Computed values

Task: estimate the r2SCAN+rVV10 result for one Se atom on free-standing graphene with a divacancy (at the saddle point for passage through the sheet) (remark: bonds of the sheet break open).
Answer: guest–midplane distance 0.01 angstrom, Bader charge on Se 0.84 e, m_Se within the PAW augmentation sphere 0.00 μB, closest Se···C contact distance between guest and sheet 1.93 angstrom, maximum displacement magnitude u_max among sheet atoms 0.50 angstrom and host-sheet strain energy E_strain 3.00 eV

Q: What does r2SCAN+rVV10 give for one Re atom on free-standing monolayer 1H-MoTe2 with one Mo vacancy (where it lands) (remark: this method missed its lab check)?
A: The distance of the atom from the monolayer mid-plane is 1.44 angstrom.

Q: What does r2SCAN+rVV10 give for single Sc atom on free-standing monolayer 1H-MoTe2 with a single Mo vacancy (TS for passing through the sheet)?
A: The distance of the atom from the monolayer mid-plane is 2.35 angstrom, the Bader charge of Sc is 1.56 e, the Sc magnetic moment (Hirshfeld) is 0.01 μB, the net spin magnetization is 1 μB, the shortest scandium–tellurium distance is 2.64 angstrom and the energy required to deform the sheet is 1.43 eV.

Q: What does r2SCAN+rVV10 give for one N atom on free-standing graphene with a Stone-Wales defect (where it lands) (remark: bonds of the sheet break open)?
A: The guest–midplane distance is 1.26 angstrom, the Bader charge on N is -1.12 e, the m_N within the PAW augmentation sphere is 0.36 μB, the closest N···C contact distance between guest and sheet is 1.34 angstrom, the maximum displacement magnitude u_max among sheet atoms is 1.42 angstrom and the total magnetic moment μ_tot (spin contribution) is 1 μB.

Task: estimate the r2SCAN+rVV10 result for single Co adatom on a free-standing pristine 1T-ZrS2 monolayer (at its most stable site).
Answer: distance of the atom from the monolayer mid-plane 1.16 angstrom, Bader charge of Co 0.37 e, Co magnetic moment (Hirshfeld) 1.24 μB, net spin magnetization 1 μB, shortest cobalt–sulfur distance 2.19 angstrom and shortest cobalt–zirconium distance 2.65 angstrom